Computed values

La3SnO3 [C2/m], Ga substituting for Sn, 1 in 4 | HSE06 (remark: doubtful: the average over energy may be far from the value at the Fermi level itself, and can even change the other way) | density of electronic states g(E) within roughly 0.4 eV on either side of the Fermi level 0.123 states/eV per atom
Ga1 In3 P2 Sb2 [#160], Si_Ga defect, site fraction 1/4 | LDA | density of electronic states g(E) within roughly 0.4 eV on either side of the Fermi level 0.144 states/eV per atom
C1 Hf4 N1 [#109] | PBEsol | density of electronic states g(E) within roughly 0.4 eV on either side of the Fermi level 0.490 states/eV per atom
Zr-Ti-Zn compound ZrTi3Zn8 [#156] | HISS | density of electronic states g(E) within roughly 0.4 eV on either side of the Fermi level 0.309 states/eV per atom | spin polarization near the Fermi level -7.07 % | largest atomic spin magnetic moment 1.640 μ_B
Ti4Co7Ge6 (titanium cobalt germanide) [#229], neutral V_Ge defect, simulation box of 34 atoms | AM05 | density of electronic states g(E) within roughly 0.4 eV on either side of the Fermi level 0.697 states/eV per atom
As1 Cu1 Ge1 S1 [#160] | HSE06 | density of electronic states g(E) within roughly 0.4 eV on either side of the Fermi level 0.017 states/eV per atom
HfZrN2 (hafnium zirconium nitride) [#187], C_N defect, 25% C doping | v2-sregTM | density of electronic states g(E) within roughly 0.4 eV on either side of the Fermi level 0.257 states/eV per atom
Ti-Pt compound TiPt7 [#12], Mo_Ti defect, site fraction 1/4 | HISS | density of electronic states g(E) within roughly 0.4 eV on either side of the Fermi level 0.625 states/eV per atom
Sc-Pd-Ag-In compound Sc4Pd2AgIn [#166] | HSE06 | density of electronic states g(E) within roughly 0.4 eV on either side of the Fermi level 0.519 states/eV per atom
Y2MnAuC (yttrium manganese gold carbide) [#123] | WC | density of electronic states g(E) within roughly 0.4 eV on either side of the Fermi level 0.644 states/eV per atom | largest atomic spin magnetic moment 3.001 μ_B
ZrTiB (zirconium titanium boride) [#8] | r2SCAN | density of electronic states g(E) within roughly 0.4 eV on either side of the Fermi level 0.755 states/eV per atom | GH 79.28 GPa | Young's modulus (Voigt–Reuss–Hill average) 199.3 GPa | alloy formation enthalpy from the C2/m parent compounds Zr2B and Ti2B 56.48 meV/atom | ν_VRH 0.257 | isotropic aggregate VP 6.637 km s⁻¹
Pt2NiAl3 [R3m], neutral Al interstitial, 24-atom cell | AM05 | density of electronic states g(E) within roughly 0.4 eV on either side of the Fermi level 0.423 states/eV per atom